Computed values

With DFT (r2SCAN), we obtain for Sr2CeTcO6 (P21/c) an avg. Bader vol. (Sr) of 16.6 Å3, an avg. Bader vol. (Ce) of 15.3 Å3, an avg. Bader vol. (Tc) of 10.6 Å3 and an avg. Bader vol. (O) of 13.8 Å3.